Calculated properties

Ti₃Pd₃GeSi₂ [P6̄2m, No. 189], (0001) biaxial strain, ε = -1.2% / PBE / DOS near E_F (about ±0.2 eV) 0.556 states/eV per atom / strain-induced change in total energy 3.118 meV/atom / mean biaxial stress (tension positive) -2.716 GPa